CuGe2P3 (space group Imm2) / r²SCAN / density ρ: 4.36 g/cm^3 / energy relative to competing phases: -30 meV/atom / E_coh: 3.77 eV/atom / total DOS at the Fermi energy: 0.03 per eV per atom; vs measured: CuGe2P3 (phase not stated): density = 4.318 g/cm³
hexagonal Yb2ReOs3 (space group P63/mmc) / GGA-PBEsol / magnetic moment: 0.0 μB/atom